Calculated properties

## β-Si₃N₄, V_{N}-B_{Si} complex, charge +1, spin 1/2, on the N site with 3 Si at a mean 1.73 Å, about Cs symmetry, nucleus: B with 3 N at 1.47 to 1.50 Å, part of the defect, 3.67 Å from the atom with the most spin
hybrid DFT (HSE06) results
remark: this charge is never the stable one
¹¹B nuclear quadrupole coupling eQV_zz/h: 3.40 MHz
asymmetry parameter η: 0.03
local spin population from Voronoi analysis: 0.016 electrons
p-orbital spin population in the atom's PAW sphere: -0.001 electrons

## monoclinic HfO₂ in P2₁/c, V_{O}-V_{O} complex, in its lowest form at each charge
DD-r2SCAN results
remark: not checked against measurements
relaxation volume in charge state -1 with the Fermi level at the valence band maximum: -1.3 Å3
V_rel (q = -1, EF = CBM): -2.5 Å3

## gaseous SH(NEt2), name: (diethylamido)hydridosulfur
CCSD(T)//ωB97X-D3(BJ) results
remark: not checked against measurements
vertical ionization potential: 8.97 eV
adiabatic ionization energy (AIE): 7.62 eV
adiabatic electron affinity for forming the anion as weakly bound fragments: 0.18 eV
vertical detachment energy of the anion (weakly bound fragments): 2.65 eV

## reaction Ti(N(CH3)2)2(NH2)Cl2* → Ti(N(CH3)2)2Cl2* + NH2* on N/Ti-terminated TiN(100)
rev-vdW-DF2 results
dTS(Ti-N), breaking bond: 3.36 Å
magnitude of the imaginary frequency at the transition state in the rigid-slab approximation: 123 cm⁻¹
Bader charge on the adsorbate in the transition state (net): -1.13 e
zero-point vibrational energy correction to the forward reaction barrier: -0.03 eV

## gaseous SiCl, name: chlorosilylidyne radical
ωB97M-V//ωB97X-D3(BJ) results
remark: not checked against measurements
vertical ionization potential: 7.24 eV
vertical electron affinity (VEA): 0.94 eV
vertical detachment energy of the anion: 1.26 eV

## am-SiO₂ with a surface concentration of 4.1 Si-CH₃ moieties per nm², C atom (in a molecule with no bond to the surface; bonded to 3 H and N; one of 8 alike) of intact adsorbed Zr(NMe2)4, coverage 0.69 per nm²
r2SCAN ΔSCF on r2SCAN+rVV10 geometries results
remark: its lab check passed, but had no case like this; one small patch, and a learned potential made the glass
binding energy Eb of the carbon 1s level with respect to the vacuum level of the surface without adsorbates (calibrated to one measured line): 290.17 eV

## W_5 cluster supported on a MoTe₂ monolayer, lowest form found, unreacted with the surface
rev-vdW-DF2 results
remark: the same calculation in r2SCAN+rVV10 missed its lab check
excess energy per atom relative to the bulk metal: 3.41 eV
E_bind per atom, free-atom reference (positive = stable): 5.32 eV

## gas-phase reaction HN(CH3)2 + SiH(OSiH3)3 → H2 + Si(OSiH3)3(N(CH3)2), second reactant: a molecular model of a hydride; surface modeled: silica
transition-state theory with Eckart tunneling on ωB97M-V//ωB97X-D3(BJ) results
remark: not checked against measurements
log10 of the fraction of collisions leading to reaction at 100 °C (high-pressure limit): -21.2
log10 of the fraction of collisions leading to reaction at 200 °C (high-pressure limit): -18.1
log10 of the fraction of collisions leading to reaction at 300 °C (high-pressure limit): -16.0
log10 of the fraction of collisions leading to reaction at 400 °C (high-pressure limit): -14.5

## wurtzite CdS in P6₃mc, Ge_{Cd}
r2SCAN+rVV10 with HSE06 band edges results
remark: a charge may not be stable
(+1/+2) level relative to the valence band maximum: 1.40 eV
(+1/+2) level's depth below the conduction band minimum: 0.82 eV
(0/+1) level relative to the valence band maximum: 1.42 eV
(0/+1) level's depth below the conduction band minimum: 0.81 eV

## reaction Ti(CH3CH(CH3)O)2* + H* → Ti(CH3CH(CH3)O)* + CH3CH(CH3)OH* on Si-terminated C54-TiSi2(111)
r2SCAN+rVV10//rev-vdW-DF2 results
remark: the same calculation in rev-vdW-DF2 missed its lab check; the saddle is only one stage's, and another may be higher; DFT didn't follow the whole path
activation energy Ea (reference: reactants adsorbed separately): 1.28 eV

## gas-phase dissociative ionization e⁻ + Si(NMe2)2(OEt) → Si(NMe2)2⁺ + OEt + 2 e⁻
ωB97M-V//ωB97X-D3(BJ) results
remark: not checked against measurements; a structure keeps a stray imaginary mode
0 K thermochemical threshold energy: 10.28 eV

## NH2NH adsorbed on Ru(0001) precovered with 6.9 Cl per nm², 1.02 nm² cell
RPBE//rev-vdW-DF2 results
remark: the same calculation in rev-vdW-DF2 missed its lab check on clean surfaces
ΔE_form (ref. NH₃(g) and H₂(g)): 1.96 eV
change in adsorption energy relative to the clean surface (positive = weaker binding): 0.87 eV

## gas-phase ion-pair formation e⁻ + GeMe3(NEtMe) → GeMe3⁻ + NEtMe⁺ (rearranged) + e⁻
PBE0-D3(BJ)//ωB97X-D3(BJ) results
remark: not checked against measurements
0 K thermochemical threshold energy: 7.21 eV

## bare MgO(100), F atom (bonded to 5 Mg of the surface) of reacted CF2 (split into CO (with O from the slab, on Mg) and 2 × F (on Mg)), coverage 0.71 per nm²
PBEsol ΔSCF on r2SCAN+rVV10 geometries results
remark: not checked against measurements; other products may be lower
F 1s core-level shift (CLS) from the line of F bound to C in gas-phase CF₂: -5.35 eV

## initially bare NiAl(110), after adsorbing 13.0 H per nm², removal of one surface atom as AlH3(g), 0.92 nm² cell
rev-vdW-DF2//r2SCAN+rVV10 results
remark: not checked against measurements; an upper bound
lowest removal energy found among the sites, with any ligands supplied by the surface: 2.98 eV

## gaseous AlH(NEtMe2), name: (ethyldimethylamine)hydridoaluminium
ωB97M-V//ωB97X-D3(BJ) results
remark: more diffuse functions might bind the anion more; the ion is at best metastable
Al 3p AO contribution to the excess-electron MO (fragmented anion): 98 %
r.m.s. radius of the captured electron's orbital in the anion after dissociation: 3.0 Å

## CaF₂ in Fm3̄m, Na_{Ca}
hybrid DFT (HSE06) results
remark: a lower state may be missing; the host's gap may be too narrow; not checked against measurements
(0/+1) level relative to the valence band maximum: 0.61 eV
(0/+1) level's depth below the conduction band minimum: 8.83 eV
(-1/0) level relative to the valence band maximum: 1.24 eV
(-1/0) level's depth below the conduction band minimum: 8.20 eV

## dissociative electron attachment to gas-phase WH₄ yielding WH₃⁻ + H
PBE0-D3(BJ)//ωB97X-D3(BJ) results
remark: not checked against measurements
0 K thermochemical threshold energy: 1.93 eV

## the gas-phase dissociation MoClBr4 → MoClBr3 + Br
CCSD(T)//ωB97X-D3(BJ) results
remark: not checked against measurements; some of this molecule's thresholds have a large triples correction
bond strength (BDE, 0 K): 1.25 eV

## bond scission in Mo(NH₃)(CO)* to give Mo(NH₃)* and CO* on a β-Mo₂N(001) slab terminated by Mo and N atoms
rev-vdW-DF2 results
dTS(Mo-C), breaking bond: 3.33 Å
magnitude of the imaginary frequency at the transition state in the rigid-slab approximation: 59 cm⁻¹
Bader charge on the adsorbate in the transition state (net): -0.11 e
zero-point vibrational energy correction to the forward reaction barrier: -0.02 eV

## reaction C₂HCl₃(g) + e⁻ → CCl₂CH⁻(g, weakly bound fragment complex) + Cl(g), parent molecule: trichloroethylene
CCSD(T)//ωB97X-D3(BJ) results
remark: not checked against measurements
0 K thermochemical threshold energy: 0.95 eV

## one Ga adatom on unsupported graphene with a divacancy whose 4 edge carbons are replaced in alternation by N and O
r2SCAN+rVV10 results
remark: this method missed its lab check
binding energy at the most stable site, relative to the free atom (positive = bound): 2.74 eV
energy of the transition state for crossing the sheet, with the free atom as zero: -0.97 eV
energy of the Ga atom at its global minimum site, bulk Ga as reference: 0.29 eV
transition-state energy for passing through the sheet, relative to bulk Ga: 2.06 eV
energy of the lowest-energy site referenced to the adatom on the pristine sheet: -1.76 eV
relative energy of the pass-through transition state (zero: adatom on pristine sheet): 0.01 eV

## gaseous W(CO)(NO), name: carbonyl(nitrosyl)tungsten
ωB97M-V//ωB97X-D3(BJ) results
remark: spin-contaminated
anion relaxation energy (E_relaxed − E_neutral geometry): -0.05 eV

## a 5-layer stack of WS2 in AbA CaC AbA BaB AcA stacking, sites lettered from the bottom, anions in capitals
HSE06 on r2SCAN+rVV10 geometries results
remark: not checked against measurements
VBM at Γ relative to the vacuum level above: -5.584 eV
share of the VBM partial charge density in layer 1 from the bottom: 4 %
share of the VBM partial charge density in layer 2 from the bottom: 20 %
share of the VBM partial charge density in layer 3 from the bottom: 36 %
share of the VBM partial charge density in layer 4 from the bottom: 31 %
share of the VBM partial charge density in layer 5 from the bottom: 9 %